Ba2MgIn3 [No. 8] / SevenNet-l3i5 (machine-learned potential) (remark: without LO-TO splitting) / highest zone-center phonon: 186 cm-1